Calculated properties

| Compound | Space group | Theory | B0 [GPa] |
|---|---|---|---|
| InPtCa2N | #123 | GGA-PBEsol | 69 |